Within r2SCAN+rVV10, an individual magnesium atom on a bare (0001)-oriented alpha-Al2O3 substrate (adsorbed without reacting with the surface) (remark: this method missed its lab check) is found to have a binding energy relative to the free atom (positive = bound) of 1.70 eV. the Ir monomer on monolayer MoS2 (adsorbed without reacting with the surface) was studied in r2SCAN+rVV10 (remark: this method missed its lab check), where its binding energy relative to the free atom (positive = bound) equals 3.19 eV. Within HSE06+D3(BJ)//r2SCAN+rVV10, a single Au adatom on Si(111), with one CH3 on each top Si atom (unreacted with the surface) (remark: the same calculation in r2SCAN+rVV10 missed its lab check; may include a change of the surface itself) is found to have a binding energy relative to the free atom (positive = bound) of 0.31 eV. a single Pd adatom on α-cristobalite SiO2(101) with 4.9 single silanols per nm² (adsorbed without reacting with the surface) was studied in HSE06+D3(BJ)//r2SCAN+rVV10 (remark: the same calculation in r2SCAN+rVV10 missed its lab check), where its binding energy relative to the free atom (positive = bound) equals 0.97 eV.